DFT results

amorphous-phase Al2SiO5, reaction Si-O + H2 → Si-H + H-O of one molecule with one Si-O bond, site selected as typical, Si–O distance 1.61 Å, first shell of 4 O for the attacked Si and 2 Si for the leaving O, Si–O–Si = 144° by r2SCAN on r2SCAN+rVV10 geometries (remark: the same calculation in r2SCAN+rVV10 missed its lab check on reaction energies; a learned potential made the glass; the search is unsure in glasses with a metal) -> E(product) − E(empty glass) − E(free molecule) 1.64 eV
MoOF4* → MoOF3* + F* on Mo(110) already carrying 10.7 × 10¹⁴ O adatoms/cm², cell cross-section 1.12 nm^2 by rev-vdW-DF2 (remark: this method puts whole depositions too far uphill; the layer rearranges into a higher form than its reference, and a lower one may exist; an adsorbed state may be short-lived; the layer has a lower arrangement that the search missed) -> reaction energy for separately adsorbed reactants and products -0.79 eV
the reaction CCCHCHCC* → CCHCHCC* + C* on Ir(100) by RPBE//rev-vdW-DF2 (remark: not checked against measurements) -> reaction energy for separately adsorbed reactants and products -0.02 eV
elementary step Al(CH3CH(CH2)CH3)(C5H4Et)* -> Al(C5H4Et)* + CH3CH(CH2)CH3* over Al/Ru-terminated RuAl(110) by RPBE//rev-vdW-DF2 (remark: this method puts whole depositions too far uphill; an adsorbate's ring lies on the surface, and has nearly left its metal) -> reaction energy for separately adsorbed reactants and products -0.32 eV
CH3OH* dissociation into CH3* and OH* on Ru(0001) with 2.9 preadsorbed PF3 per nm², cell cross-section 1.02 nm^2 by RPBE//rev-vdW-DF2 (remark: not checked against measurements) -> reaction energy for separately adsorbed reactants and products -0.38 eV
H elimination from adsorbed SiH2I2 to adsorbed SiHI2 on Si-terminated IrSi(011) (lattice axes b < a < c) carrying 19.1 Ir/nm², cell cross-section 1.57 nm^2 by RPBE//rev-vdW-DF2 (remark: not checked against measurements; it may split as it lands; the surface itself rearranges; an adsorbed state may be short-lived) -> reaction energy for separately adsorbed reactants and products -1.77 eV
the reaction HfCpCl2* → HfCpCl* + Cl* on Si-terminated HfSi(210) (axes b < c < a) by optB88-vdW//rev-vdW-DF2 (remark: this method puts whole depositions too far uphill) -> reaction energy for separately adsorbed reactants and products 0.45 eV
splitting of chemisorbed Al(CH3)2F into adsorbed Al(CH3)2 and a fluorine adatom on Al-terminated Ni2Al3(10-11) by RPBE//rev-vdW-DF2 (remark: this method puts whole depositions too far uphill) -> reaction energy for separately adsorbed reactants and products 0.17 eV
anatase TiO2(001) with a terminal hydroxyl coverage of 4.7 OH/nm², reaction O-H* + O-Ti(OtBu)3* → (O)2Ti(OtBu)2* + tBuOH (later ligand exchange; following O-H* + Ti(OtBu)4 → O-Ti(OtBu)3* + tBuOH; the grafted Ti is bonded to one O and one OH of the surface), periodic surface cell, 1.28 nm² by rev-vdW-DF2//r2SCAN+rVV10 (remark: not checked against measurements) -> ΔE_rxn (separated products) 1.42 eV, reaction energy to separated products at the most favourable site found 0.55 eV, reaction energy, final state = products on the surface before desorption 0.18 eV, energy required to desorb the gaseous product 1.23 eV
amorphous-phase La2Si2O7, reaction La-O + HCl → La-Cl + H-O of one molecule with one La-O bond, at a representative 2.64 Å La–O bond, with the attacked La coordinated by 8 O, and the leaving O by 1 Si and 3 La at 94°, 98° and 113° to that bond by rev-vdW-DF2 on r2SCAN+rVV10 geometries (remark: the same calculation in r2SCAN+rVV10 missed its lab check on reaction energies; a learned potential made the glass; other bonds change too; the search is unsure in glasses with a metal; the molecule falls apart with no barrier; the attacked bond doesn't fully break) -> E(product) − E(empty glass) − E(free molecule) -0.21 eV
SiH3Cl* → SiH2Cl* + H* step on a NiSi(111) slab with Ni/Si termination and 1.3 iPr-amd per nm² already adsorbed, 1.54 nm² cell, iPr-amd: N,N'-diisopropylacetamidinate by rev-vdW-DF2 (remark: not checked against measurements; an adsorbed state may be short-lived) -> reaction energy for separately adsorbed reactants and products -1.02 eV
amorphous-phase Zr2Al2O7, reaction Al-O + HCl → Al-Cl + H-O of one molecule with one Al-O bond, for one 1.85 Å Al–O bond chosen for a low-energy transition state, attacked Al bonded to 5 O, leaving O bonded to 1 Al and 3 Zr at 91°, 101° and 110° to that bond by PBE0-D3(BJ) on r2SCAN+rVV10 geometries (remark: the same calculation in r2SCAN+rVV10 missed its lab check on reaction energies; a learned potential made the glass; other bonds change too; the search is unsure in glasses with a metal; the molecule falls apart with no barrier; the attacked bond doesn't fully break) -> E(product) − E(empty glass) − E(free molecule) 0.18 eV
decomposition of surface-bound HCOOH to surface-bound HCOO and H on Rh(111) with 3.0 coadsorbed CH2CHCH2 per nm², cell cross-section 1.01 nm^2 by r2SCAN+rVV10//rev-vdW-DF2 (remark: not checked against measurements; the slab's lower magnetic state isn't used) -> reaction energy for separately adsorbed reactants and products -0.97 eV
bare Pd(111) surface, reaction ZnEt2 → ZnEt* + Et* (dissociative adsorption), periodic surface cell, 1.05 nm² by rev-vdW-DF2//r2SCAN+rVV10 (remark: not checked against measurements; its electronic state is in doubt) -> reaction energy relative to the separated reactants -2.16 eV, best-site reaction energy, separated reactants to product (best of the sites found) -2.42 eV
amorphous-phase Hf2Si2O5N2, reaction Si-O + HCl → Si-Cl + H-O of one molecule with one Si-O bond, at one 1.6 Å bond picked for a low transition state and for a low product, with the attacked Si bonded to 3 O and 1 N, and the leaving O to 1 Si and 1 Hf at an angle of 137° to the bond by r2SCAN on r2SCAN+rVV10 geometries (remark: the same calculation in r2SCAN+rVV10 missed its lab check on reaction energies; a learned potential made the glass; other bonds change too; the search is unsure in glasses with a metal; the attacked bond doesn't fully break) -> E(product) − E(empty glass) − E(free molecule) 0.19 eV
β-phase Si3N4(0001) with surface group densities of 6.0 nm⁻² (NH2) and 6.0 nm⁻² (NH), reaction N-H* + TaCl5 → N-TaCl4* + HCl (first ligand exchange), periodic surface cell, 1.50 nm² by rev-vdW-DF2//r2SCAN+rVV10 (remark: not checked against measurements; other bonds change too) -> reaction energy from separated reactants to separated products -0.84 eV
splitting of chemisorbed CH3CHO into adsorbed CH3CO and a hydrogen adatom on Al-terminated NiAl(100) by RPBE//rev-vdW-DF2 (remark: not checked against measurements) -> reaction energy for separately adsorbed reactants and products -0.24 eV
the reaction AlH(CH3)2* → AlH(CH3)* + CH3* on Al/Sc-terminated Al3Sc(111) precovered with 2.5 (MeCp) per nm², 2.03 nm² cell by optB88-vdW//rev-vdW-DF2 (remark: this method puts whole depositions too far uphill; the surface itself rearranges; the layer rearranges into a higher form than its reference, and a lower one may exist; may include a further rebuilding of the surface) -> reaction energy for separately adsorbed reactants and products -0.15 eV
CCHCHCHCC* decomposition to CHCHCHC* and C2* over the Si-terminated (210) facet of TiSi (lattice parameters ordered b < c < a) by optB88-vdW//rev-vdW-DF2 (remark: not checked against measurements) -> reaction energy for separately adsorbed reactants and products 0.14 eV
fluorinated α-Al2O3(0001), with 15.3 F per nm², ligand transfer F* + Ga(NMe2)3 → NMe2* + GaF(NMe2)2, which hands NMe2 to a top Al atom (originally bonded to 3 O and 3 F), 1.37 nm² cell by r2SCAN+rVV10 (remark: not checked against measurements; a surface atom is also pulled from its site; the product has a lower form) -> reaction energy from the separated reactants to the separated products 2.82 eV
decomposition of SiICH3* into SiCH3* and I* over the Mo/Si-terminated (110) facet of MoSi2 in its tetragonal phase by optB88-vdW//rev-vdW-DF2 (remark: not checked against measurements) -> reaction energy for separately adsorbed reactants and products -0.47 eV
the reaction Si(CH3)3* → Si(CH3)2* + CH3* on Pt(111) by r2SCAN+rVV10//rev-vdW-DF2 (remark: not checked against measurements) -> reaction energy for separately adsorbed reactants and products -0.69 eV
CHCN* → CH* + CN* on Hf/N-terminated HfN(100) by r2SCAN+rVV10//rev-vdW-DF2 (remark: not checked against measurements) -> reaction energy for separately adsorbed reactants and products 1.32 eV
amorphous SiO_x (x = 1.75) in a supercell of composition Si40O70, reaction Si-Si + H2 → Si-H + H-Si of one molecule with one Si-Si bond, one typical site, d(Si–Si) = 2.35 Å, attacked Si bound to 3 O + 1 Si, leaving Si to 3 O + 1 Si, ∠(attacked–leaving–neighbor) = 105°, 112°, 116° by rev-vdW-DF2 on r2SCAN+rVV10 geometries (remark: the same calculation in r2SCAN+rVV10 missed its lab check on reaction energies; the glass is a bond-switching model) -> E(product) − E(empty glass) − E(free molecule) 0.28 eV